Calculated properties

[r²SCAN] a regular Si-Si bond with added H and OH near the interface of SiO2 on Si(001) (model 2), 1.9 Å into the Si from interface 1 (remark: one site in one model; this method missed its lab check): Si–H separation at charge state 0 = 1.466 Å, harmonic wavenumber of the Si-H stretching vibration for charge state 0 = 2346 cm^-1, anharmonic Si-H stretch wavenumber, charge state 0 = 2295 cm^-1, harmonic ν̃(Si–D) for defect charge 0 = 1688 cm^-1, anharmonic Si-D stretching frequency, charge state 0 = 1661 cm^-1
[r²SCAN] threefold-coordinated Si atom (neighbors Ge, O and Si) with H added near the interface of HfO2/SiO2 on Si0.75Ge0.25(001) biaxially strained to match Si, 0.6 Å into the Si0.75Ge0.25 from interface 1, the upper (001) face of Si0.75Ge0.25 against SiO2 (remark: one site in one model; this method missed its lab check): Si–H separation at charge state 0 = 1.478 Å, harmonic wavenumber of the Si-H stretching vibration for charge state 0 = 2231 cm^-1, anharmonic Si-H stretch wavenumber, charge state 0 = 2161 cm^-1, harmonic ν̃(Si–D) for defect charge 0 = 1605 cm^-1, anharmonic Si-D stretching frequency, charge state 0 = 1569 cm^-1